When an O atom (bonded to 3 W of the surface) of reacted HCOOH (split into CH2O (on W) and O (on W)) on W(110)-(2×1)-O (θ = 1/2, 3-fold hollow sites) (surface concentration Γ = 0.88 nm⁻²) is calculated with r²SCAN+rVV10 (remark: other products may be lower), the shortest bond length O-W (to the surface) is 2.00 Å, the longest bond length O-W (to the surface) is 2.08 Å and the height above the adsorbate-free surface's top heavy atom is 0.1 Å.